MoSSe, 2D sheet, +1.2% in-plane biaxial strain
functional: GFN1-xTB (tight binding)
computed smallest direct gap: 1.245 eV